{"compound": "tetragonal potassium telluride", "space_group": "P4/nmm", "method": "DD-RSH-CAM", "calculated band gap [eV]": 3.3}
{"compound": "rhombohedral CsLaTe₂", "space_group": "R3m", "system": "-1.2% uniaxial strain along [11-20]", "method": "MACE-MPA-0+D3(BJ) (machine-learned potential)", "volume [Å³/atom]": 42}
{"compound": "orthorhombic Cd₂Mg₂SeTe₃", "space_group": "Fmm2", "method": "r2SCAN meta-GGA", "mean electron effective mass [m_e]": 0.16}
{"compound": "orthorhombic NO₂ScTi", "space_group": "I2₁2₁2₁", "method": "HISS", "mean electron effective mass [m_e]": 0.68}